Simulation summary

- BaSr2O3 [Immm], Imm2 ordering: rigid-ion Morse (force field) E − E(Immm ordering) 0.000 meV atom⁻¹
- BaCrF6 [R-3m], ferromagnetic configuration: HSE06 hybrid DFT largest on-site spin moment 2.015 μ_B
- HfZrSiO6 [P3m1], in the unit cell of HfZrTiO6: DFT (PBEsol) calculated band gap E_g 2.4 eV
- Sn5Si10C [P3m1]: MACE-MPA-0 (machine-learned potential) (remark: without LO-TO splitting) top zone-centre optical mode 505 cm-1